Computed values

Crystal	Space group	Case	Theory	Remark	Result
AlInPSb	#17	As_Sb defect, 12.5% As-doped	GW (G0W0 from r2SCAN)	doubtful: differences from other cells or methods may come from unequal k-meshes, smearings or other settings	calculated largest energy gap near the Fermi level 1.014 eV; calculated energy gap between occupied and unoccupied states 1.014 eV
Au2SbSn2	#36	Pb_Sn defect (next to 3 Au and 1 Sb), 1/12 substitution	LDA	-	electronic density of states near the Fermi level (within about 0.4 eV) 0.406 states/eV per atom
As2GeTe4	#12	-	r2SCAN+rVV10	-	mean atomic volume 27.8 Å3/atom
Ba3O9SrTa2	#176	Cl_O defect (5-fold site), 1/18 substitution	HSE	-	average bond length at the dopant site (2 nearest neighbors) 3.065 angstrom; change in average atomic volume 2.479 %
Bi4SbY5	#71	Vac_Bi (q = 0) defect (site 2 of 2), calculated in a cell of 30 atoms	r²SCAN	-	electronic density of states near the Fermi level (within about 0.4 eV) 0.222 states/eV per atom
Ta4WC5	C2/m	(100) surface, 13.5 Å film	HSE	-	electronic density of states near the Fermi level (within about 0.2 eV) 0.350 states/eV per atom
Ge3Si7	I-4m2	C substituting for Ge (next to 4 Ge), 1 in 9	r²SCAN	-	unit-cell parameter a 3.845 angstrom; c-axis length 27.14 angstrom; average bond length at the dopant site (4 nearest neighbors) 2.071 angstrom; change in average atomic volume -3.925 %
AlAs4BGa4Sb2	#8	-	optB88-vdW	doubtful: it includes the strain energy of another functional's geometry	ΔH_mix relative to Ga2BAs2Sb (Imm2) and Ga2AlAs2Sb (Imm2) 16.30 meV per atom
NiY2Zn	#225	-	r²SCAN	-	unit-cell parameter a 6.929 angstrom
Lu2AlNbO7	Cm	neutral O vacancy (site 2 of 5), 33-atom cell	HSE	-	calculated largest energy gap near the Fermi level 3.104 eV; calculated energy gap between occupied and unoccupied states 2.490 eV
Cr3Mo5N8	#25	B_i (q = 0) defect, relative to the pure elements, supercell of 32 atoms	PET-OMat-S (machine-learned potential)	-	ΔEf 3.42 eV
Al4MnRh3	#123	-	GGA-PBEsol	-	electronic density of states near the Fermi level (within about 0.4 eV) 0.420 states/eV per atom; spin polarization near EF -44.67 %; highest spin magnetic moment among all atomic sites 1.653 μ_B
CsO3RbSn2	#166	Vac_Rb (q = 0) defect, relative to the pure elements, supercell of 28 atoms	r2SCAN+D3(BJ)	-	ΔEf 3.06 eV
LaPt4Ge12	Im-3	neutral C interstitial, 34-atom cell, from the pure elements	HSE	doubtful: it includes the strain energy of another functional's geometry	ΔEf 2.36 eV
MnNi3(0001)	#166	d_slab = 16.2 Å	HSE	-	total magnetic moment per atom 1.53 μB/atom
GeN2OTi(010)	#9	d_slab = 9.0 Å	HSE	-	calculated direct band gap 3.134 eV